Relaxed structures from a DFT study of an In vacancy near the interface of Al2O3 on In0.5Ga0.5As(110)

They can include metastable forms and reference structures, such as a clean host or a free molecule. Learned potentials proposed many of the starting structures, and made any amorphous part.

A periodic cell (Al120As108Ga60H8In47O180, charge -1), relaxed in HSE06:
523
Lattice="11.849 12.4576 0 -11.849 12.4576 0 0.4713 -0.3127 30.4117" pbc="T T T"
As 7.382 8.353 0.145
As -4.495 8.314 0.171
As 1.659 16.63 0.154
As 1.578 20.758 0.201
As 1.639 8.303 0.256
As 1.648 12.485 0.315
As -4.076 16.566 0.362
As 7.6 16.823 0.478
Ga 3.076 18.719 0.509
H 0.815 4.293 0.581
Ga 9.02 10.129 0.601
As -10.105 12.631 0.644
Ga -2.771 14.354 0.626
Ga -2.971 18.935 0.589
Ga -2.895 10.039 0.715
Ga -2.925 6.564 0.786
As -4.094 12.293 0.828
As 7.951 12.516 0.822
Ga -9.113 10.314 0.873
Ga 2.757 10.379 0.909
Ga 2.781 14.607 0.891
Ga 2.881 6.34 0.985
Ga -8.893 14.736 1.064
Ga 8.841 14.857 1.205
H -3.268 12.305 2.103
H 8.772 12.402 2.087
In 0.233 16.641 2.357
As -1.323 5.932 2.498
In 0.134 8.106 2.516
In -5.771 8.272 2.474
In 6.138 8.346 2.457
In 0.182 12.386 2.496
In -5.648 16.646 2.504
As -1.428 18.704 2.512
In 0.242 20.757 2.458
In -0.035 0.192 2.641
As -7.441 10.314 2.645
As -1.38 10.263 2.627
As 4.474 10.364 2.629
In 5.973 12.484 2.611
As -1.344 14.527 2.6
As 4.47 14.598 2.645
In 6.005 16.726 2.604
As 4.381 18.743 2.62
As -1.385 22.821 2.588
As 4.58 6.249 2.691
In -5.972 12.428 2.717
As -1.202 2.535 2.771
As -7.289 14.642 2.821
As 1.594 4.156 4.303
Ga -2.756 6.229 4.517
As 1.758 8.237 4.594
As -4.206 8.276 4.586
As 7.668 8.308 4.588
Ga 9.012 10.396 4.628
As 1.726 12.428 4.627
As -10.138 12.499 4.636
Ga -2.828 14.513 4.632
Ga 9.047 14.566 4.64
As -4.149 16.62 4.634
As 1.693 16.619 4.578
As 7.644 16.635 4.644
Ga -2.788 18.701 4.621
As 1.699 20.749 4.638
Ga 3.058 6.091 4.73
Ga -2.843 10.339 4.65
Ga 3.079 10.337 4.695
Ga -8.824 10.388 4.716
As -4.225 12.436 4.681
As 7.632 12.481 4.657
Ga 3.065 14.538 4.701
Ga 3.086 18.687 4.694
Ga -8.856 14.667 4.815
In 0.195 4.155 6.524
In 0.122 8.258 6.65
In 0.12 0.027 6.713
As -1.463 2.106 6.731
As -1.472 6.191 6.664
As 4.478 6.208 6.738
In -5.793 8.281 6.681
In 6.064 8.284 6.678
As -7.393 10.364 6.728
As -1.466 10.352 6.703
As 4.476 10.366 6.723
In 0.124 12.428 6.697
In 6.057 12.46 6.749
As -1.467 14.507 6.701
In -5.785 16.593 6.711
In 0.118 16.593 6.671
In 6.054 16.607 6.719
As -1.464 18.677 6.711
As 4.447 18.673 6.744
In 0.096 20.772 6.697
As -1.477 22.86 6.698
In -5.806 12.447 6.779
As -7.391 14.528 6.801
As 4.447 14.531 6.758
As 1.673 4.136 8.732
As 1.698 8.277 8.747
Ga -2.818 6.2 8.761
Ga 3.063 6.192 8.771
As -4.198 8.275 8.767
As 7.654 8.285 8.764
Ga 3.074 10.346 8.765
Ga -8.777 10.367 8.784
Ga -2.838 10.355 8.771
Ga 9.003 10.378 8.766
As -10.144 12.446 8.797
As -4.203 12.435 8.836
As 1.708 12.43 8.781
As 7.643 12.458 8.825
Ga -8.789 14.537 8.849
Ga -2.832 14.505 8.782
Ga 3.063 14.518 8.823
Ga 9.027 14.529 8.8
As -4.195 16.581 8.788
As 1.689 16.591 8.776
As 7.642 16.591 8.804
Ga -2.835 18.663 8.79
Ga 3.057 18.672 8.785
As 1.693 20.753 8.768
As 4.451 6.193 10.807
In 0.113 8.279 10.839
In 6.043 8.262 10.835
As -7.375 10.348 10.813
As -1.498 10.352 10.845
As 4.476 10.354 10.793
As 4.455 18.657 10.821
As -1.501 22.823 10.839
In 0.115 -0.021 10.88
As -1.487 2.057 10.893
In 0.122 4.12 10.855
As -1.483 6.196 10.87
In -5.794 8.263 10.851
In -5.821 12.447 10.91
In 0.117 12.423 10.866
In 6.031 12.455 10.897
As -7.424 14.507 10.918
As -1.482 14.503 10.858
As 4.43 14.515 10.902
In -5.818 16.569 10.852
In 0.12 16.573 10.881
In 6.043 16.579 10.881
As -1.473 18.657 10.871
In 0.111 20.752 10.857
As 1.741 4.111 12.935
Ga -2.872 6.184 12.945
Ga 3.092 6.191 12.859
As 7.59 8.248 12.943
As 1.745 8.279 12.884
Ga -8.692 10.344 12.895
Ga 3.153 10.341 12.865
Ga -2.952 10.363 12.861
Ga 8.894 10.374 12.85
As -10.111 12.386 12.942
As 1.746 12.391 12.927
Ga -2.893 14.492 12.908
As 1.765 16.579 12.934
Ga -2.885 18.636 12.921
Ga 3.111 18.663 12.881
As 1.745 20.741 12.899
As -4.263 8.242 12.976
As -4.29 12.451 13.021
As 7.562 12.465 13.013
Ga -8.756 14.475 13.024
Ga 3.104 14.48 13.013
Ga 8.968 14.504 12.959
As -4.269 16.574 12.956
As 7.583 16.581 13.002
In 0.087 8.312 14.912
As -1.577 10.291 14.863
As -7.299 10.394 14.938
As 4.553 10.403 14.897
In -0.014 12.353 14.861
In 11.844 12.351 14.893
As -1.392 14.527 14.87
In 0.056 20.774 14.9
As -1.597 22.762 14.859
As -1.402 2.058 14.955
In 0.176 4.115 15.031
As -1.439 6.18 14.985
As 4.353 6.185 14.97
In 5.985 8.23 15.035
In -5.902 16.556 15.038
In 0.175 16.581 14.995
As -1.452 18.632 14.95
As 4.356 18.641 15.013
In -5.849 8.235 15.096
In 5.98 16.565 15.113
As -7.415 14.455 15.152
As 4.435 14.47 15.162
In -5.625 12.454 15.344
In 6.216 12.463 15.316
Ga 2.592 6.425 16.706
Ga 2.97 10.26 16.743
Ga 2.558 18.895 16.723
Ga -8.923 10.229 16.756
Ga -2.898 10.294 16.948
Ga 8.931 10.287 16.947
As -10.243 12.342 16.934
As 1.579 12.337 16.928
As -4 16.361 16.873
Ga -2.837 6.095 17.025
Ga -9.051 14.468 17.035
Ga 2.765 14.458 17.018
As 7.899 16.364 16.957
Ga -2.862 18.524 16.969
As 1.332 8.441 17.136
Ga -2.418 14.321 17.097
As 1.265 20.885 17.134
As -4.263 8.148 17.227
As 7.555 8.107 17.161
Ga 9.527 14.289 17.248
As 1.467 4.236 17.322
As 1.431 16.665 17.309
As -4.009 12.468 17.445
As 7.802 12.468 17.445
H 3.892 10.323 18.034
H -8.057 10.2 18.088
H -4.759 16.416 18.175
O 3.589 6.62 18.33
H 7.124 16.467 18.252
O 3.546 19.081 18.347
O -1.53 22.434 18.32
O -1.103 2.784 18.437
O -1.535 9.933 18.362
O -1.253 15.129 18.416
O -1.907 17.938 18.783
O -1.877 5.551 18.872
O -8.461 13.917 18.868
O 3.37 13.898 18.894
Al -0.636 16.717 18.913
Al -0.557 4.383 19.057
O 10.461 12.906 19.06
O -6.821 16.514 19.127
O 5.006 16.519 19.134
Al -0.774 11.268 19.201
Al 10.98 11.322 19.246
O -1.412 12.794 19.156
Al -9.742 12.578 19.301
Al 2.091 12.57 19.295
Al 3.837 5.267 19.406
Al 3.819 17.742 19.426
O -6.638 8.979 19.525
O -5.965 11.761 19.538
Al 3.884 7.837 19.566
Al 7.052 8.423 19.623
O 5.183 9.02 19.605
Al 3.871 20.31 19.572
Al -4.796 8.523 19.7
O 8.059 9.842 19.743
O 0.872 11.098 19.722
Al -2.105 21.529 19.75
Al -2.087 9.089 19.82
O -3.083 20.078 19.81
O 0.78 23.62 19.763
Al -0.676 1.788 19.948
O -3.088 7.678 19.882
O -3.806 9.964 19.969
Al -0.817 14.191 19.992
Al -7.77 15.104 19.97
Al 4.043 15.124 19.972
O 6.299 11.545 20.094
O 1.121 1.376 20.237
O 2.836 4.057 20.226
Al -7.016 10.615 20.16
O 2.815 16.516 20.218
Al -2.817 18.455 20.216
Al -2.835 6.04 20.28
O -8.682 11.287 20.278
O 3.249 11.272 20.297
O 1.035 13.751 20.27
O 2.333 8.346 20.366
Al 4.896 10.597 20.384
O -5.865 14.714 20.355
O 5.952 14.742 20.409
Al -5.567 16.43 20.393
Al 6.254 16.47 20.406
O 2.328 20.872 20.353
O 0.792 5.691 20.463
O 4.559 6.497 20.505
O -4.466 17.81 20.512
O 0.857 18.257 20.467
O 4.556 18.965 20.515
O -4.478 5.374 20.554
Al 1.961 10.082 20.584
Al -5.547 13.023 20.56
O -0.82 16.049 20.627
Al 1.882 22.592 20.613
O -0.896 3.584 20.712
O -0.61 20.954 20.727
O -0.547 8.469 20.759
O 10.066 10.723 20.806
Al 8.127 11.174 20.812
Al 6.348 13.12 20.767
Al 0.839 7.362 20.945
O -1.624 10.679 20.867
Al 0.839 19.908 20.959
Al -3.364 11.167 21.12
O -3.862 12.86 21.131
O 8.069 12.962 21.13
O -5.09 7.939 21.449
O 6.733 7.921 21.4
Al 1.736 4.587 21.5
Al 1.711 17.1 21.464
Al -5.891 6.332 21.617
Al 5.962 6.293 21.587
O 3.563 14.539 21.636
O 10.685 13.628 21.683
O -1.419 13.696 21.725
Al 1.861 14.216 21.741
O -8.225 14.557 21.659
Al 1.916 1.773 21.762
O -1.941 18.391 21.805
O -1.975 5.912 21.889
O -6.691 10.147 21.91
O -6.361 16.952 21.895
O 5.451 16.95 21.913
O -6.536 12.789 21.983
Al -0.697 22.374 22.027
Al -0.573 9.874 22.082
O 5.297 12.843 22.102
Al -1.573 4.17 22.244
O 1.251 9.914 22.197
O 5.021 10.162 22.154
Al 9.045 13.849 22.239
Al -1.495 16.665 22.154
O 1.123 22.326 22.179
Al -3.222 13.951 22.37
O 1.193 3.18 22.498
O 7.783 10.46 22.451
O 1.199 15.655 22.458
Al 6.494 9.215 22.574
Al -5.28 9.293 22.592
O -3.967 10.527 22.645
O 8.785 15.584 22.612
O -2.96 15.75 22.61
O 2.641 17.891 22.737
O 2.699 5.37 22.755
O 0.631 7.05 22.761
O -10.428 12.937 22.85
O 0.597 19.578 22.761
O 1.38 12.94 22.901
Al -6.83 14.35 22.896
Al -1.161 7.112 23.043
Al -7.091 11.499 23.018
Al -0.455 12.892 22.954
Al 11.519 12.855 23.034
Al 4.82 14.4 22.973
Al -1.192 19.618 22.972
O 5.238 6.553 23.166
O -5.019 14.535 23.213
O 5.195 19.027 23.175
O -1.464 21.332 23.248
O -1.378 8.842 23.279
O -0.783 11.24 23.34
O 11.059 11.231 23.347
Al 4.789 11.593 23.279
Al 4.33 17.469 23.339
Al 4.417 4.945 23.362
O -8.714 11.051 23.589
O -0.585 16.871 23.644
O -0.65 4.313 23.729
O 8.934 12.892 23.726
Al 1.989 9.605 23.775
Al 1.99 22.182 23.751
Al 2.02 6.543 23.938
O 2.92 8.124 23.883
O -2.905 12.939 23.859
O 6.47 14.426 23.877
Al 1.984 19.097 23.919
O 2.916 20.672 23.892
Al 7.991 11.375 23.988
O -7.389 15.757 24.044
O 4.287 15.84 24.022
Al -4.187 15.874 24.003
O 3.21 10.864 24.145
O 4.067 13.166 24.125
Al 7.635 15.751 24.097
O -5.687 8.669 24.189
O 6.193 8.679 24.206
O -5.77 11.447 24.186
O 6.288 11.689 24.246
O -7.58 13.195 24.2
Al 0.584 15.491 24.211
O -0.66 1.533 24.336
Al 0.572 2.877 24.291
Al -4.005 11.508 24.298
Al -9.372 12.705 24.319
O -0.536 14.067 24.276
Al 4.566 7.584 24.406
Al 2.317 12.973 24.432
Al 4.549 20.092 24.406
O -1.665 6.616 24.645
O -1.738 19.091 24.562
Al -1.148 10.059 24.662
O -5.011 17.158 24.731
O 6.929 17.175 24.654
Al -1.078 22.51 24.665
O 2.119 2.022 24.841
O 3.684 5.952 24.918
O 0.701 9.67 24.95
O 2.087 14.66 24.92
O 3.612 18.453 24.91
O 0.665 22.002 24.93
O 8.962 10.329 25.031
O -2.972 10.28 25.062
Al -2.078 13.926 25.093
Al 6.111 13.188 25.24
Al 9.559 13.755 25.201
Al -0.591 17.76 25.21
Al -0.548 5.224 25.274
O -3.05 15.377 25.322
O 0.965 6.305 25.414
O 8.837 15.372 25.357
O 0.927 18.794 25.384
Al -6.317 12.559 25.495
Al -8.15 15.021 25.465
Al 3.715 15.18 25.543
O -9.916 11.926 25.743
O 0.242 16.246 25.805
O 0.342 3.729 25.863
Al -5.256 8.392 25.886
Al 6.559 8.433 25.927
O -4.523 12.54 25.942
Al 3.302 10.997 25.982
O 2.036 12.234 26.01
O 7.75 12.949 25.989
O -4.276 6.912 26.082
O 4.838 8.103 26.124
O -4.332 19.386 26.111
Al -2.581 19.415 26.083
Al -2.527 6.921 26.164
O -6.959 8.019 26.156
O 4.907 11.337 26.34
O 5.037 14.2 26.313
Al 6.865 17.688 26.297
Al -5.047 17.707 26.368
O -1.061 10.25 26.464
O -7.123 11.258 26.457
O -6.998 14.002 26.459
O 3.064 3.866 26.628
Al 3.808 5.507 26.633
Al 3.809 17.991 26.619
O -0.972 22.878 26.563
O 2.998 16.373 26.705
O -1.668 18.035 26.7
Al 0.801 22.272 26.74
O -1.598 5.537 26.768
O 2.531 9.656 26.837
Al 0.676 9.88 26.8
Al -2.866 9.997 26.836
Al 8.953 10.061 26.815
O -1.801 13.815 26.796
O 7.145 9.748 26.933
Al -8.835 11.323 26.926
O 10.124 13.893 26.853
O 2.585 22.034 26.889
O -4.727 9.688 26.96
Al -2.964 15.395 27.133
O 5.384 17.758 27.087
Al 1.204 19.167 27.126
O 5.361 5.422 27.232
Al 1.211 6.74 27.157
Al 9.004 15.451 27.181
Al 1.323 16.061 27.19
O -2.351 20.792 27.153
Al 1.433 3.61 27.267
O -2.377 8.271 27.283
O 2.928 6.881 27.436
O 2.913 19.301 27.449
Al 3.754 8.498 27.502
O -4.214 16.622 27.51
O 7.745 16.693 27.5
O 0.313 20.613 27.531
Al 3.775 20.891 27.495
O 0.339 8.203 27.607
Al 5.748 10.652 27.704
Al -4.098 12.623 27.658
Al -6.111 10.524 27.756
Al 1.748 12.747 27.785
Al 7.916 12.756 27.752
O 0.912 14.391 27.78
O 0.713 17.627 27.923
O 1.067 2.036 28.028
O 0.781 5.192 27.971
O -2.836 11.409 27.964
O 0.522 11.419 27.962
O 9.071 11.438 27.963
Al 4.961 13.59 28.055
O 0.895 23.58 28.053
Al -0.68 1.835 28.172
O -8.652 12.602 28.196
O 3.379 12.969 28.207
Al -7.046 13.443 28.176
O -3.935 14.28 28.163
Al -0.8 14.254 28.175
Al 10.899 11.241 28.346
O 6.279 12.264 28.293
O 8.083 14.392 28.331
O -1.532 15.879 28.262
Al -1.031 17.574 28.281
O -1.437 3.44 28.384
Al -0.963 5.141 28.377
O -5.689 12.151 28.386
O 4.768 9.467 28.499
Al -1.173 20.619 28.531
Al -1.166 8.188 28.618
O -7.133 9.414 28.564
Al -1.146 11.427 28.706
Al -10.428 12.724 28.774
Al -5.002 15.58 28.844
Al 6.948 15.71 28.863
O 5.439 14.937 29.006
O 11.332 12.828 29.083
O -6.526 14.802 29.108
O -1.31 6.556 29.348
O -1.382 18.982 29.272
O -1.273 9.773 29.449
O -1.179 13.112 29.428
O -1.26 22.185 29.351
H 4.637 18.44 29.786
As 2.631 3.937 30.27
